First-principles data

- 4H-silicon carbide, Si interstitial, 4H polytype, charge +3, spin 1/2, about C3v symmetry, nucleus: C with 4 Si at 1.81 to 1.90 Å, 3.64 Å from the atom with the most spin, mean of 3 alike: r2SCAN on HSE06 geometries (remark: this charge is never the stable one; in a test radical the isotropic part was over 25% off the all-electron value) A_iso(¹³C) 4.32 MHz, anisotropic ¹³C HFC A_aniso (A∥ = A_iso + 2A_aniso) 0.45 MHz